amorphous SiO₂ with a methylated surface, used as a model of SiOCH, having 2.8 Si-CH₃ and 1.4 OH per square nanometer, reaction O-H* + BCl3 → O-BCl2* + HCl, 1.45 nm² cell
functional: optB88-vdW//r2SCAN+rVV10
remark: r2SCAN+rVV10 missed its lab check on barriers; one patch of a glass that a learned potential made; the slab may have a lower form
activation energy from the adsorbed state: 0.54 eV
saddle-point energy relative to the isolated reactants: 0.08 eV